Computed values

Task: estimate the RPBE//rev-vdW-DF2 result for CHOH adsorbed on Mo(110) precovered with 1.7 C6H6 per nm² (1.75 nm² cell) (remark: the same calculation in rev-vdW-DF2 missed its lab check on clean surfaces).
Answer: formation energy (gas-phase references: CH4, H2O, H2) 1.92 eV

Q: What does r2SCAN give for a Ga atom (with a share of the trapped electrons; neighbours O at 1.85, 1.92 and 1.92 Å; nearest metal In at 2.57 Å; 5.11 Å from the defect) at an O vacancy holding one H (charge -1; as H on metal; the missing O was bonded to 1 In and 3 Ga; nearest metals Ga at 1.4 Å, Ga at 2.0 Å, Ga at 2.3 Å, In at 3.1 Å and Ga at 3.3 Å) in amorphous indium-gallium oxide (1:2 In:Ga) (remark: such values missed their lab check; a learned potential made the glass; metals trap two of the electrons, and in HSE06 such forms are almost never as stable as charge +1)?
A: The ⁷¹Ga quadrupole coupling C_Q (eQV_zz/h) is -23.1 MHz and the electric field gradient asymmetry parameter is 0.11.